First-principles data

r2SCAN with HSE06 band edges run on Sc11Nb3O24 [P1], Fe on Sc's site, site 1a at 0.53 0.28 0.18 (remark: further charges may be stable) finished: charge-state transition level (3+/2+) referenced to the VBM = 0.51 eV, charge-state transition level (3+/2+) under the CBM = 4.29 eV, charge-state transition level (2+/+) referenced to the VBM = 1.10 eV, charge-state transition level (2+/+) under the CBM = 3.70 eV, charge-state transition level (+/0) referenced to the VBM = 1.56 eV, charge-state transition level (+/0) under the CBM = 3.24 eV